formula & method & remark & reaction energy (each species adsorbed separately) [eV] \\
\hline
formation of cyclo[C(CH$_2$CH$_3$)CH$_2$CH$_2$CH$_2$CH$_2$CH$_2$]* and H* from cyclo[CH(CH$_2$CH$_3$)CH$_2$CH$_2$CH$_2$CH$_2$CH$_2$]* on the Ru(10-11) facet & optB88-vdW//rev-vdW-DF2 & not checked against measurements & 0.26 \\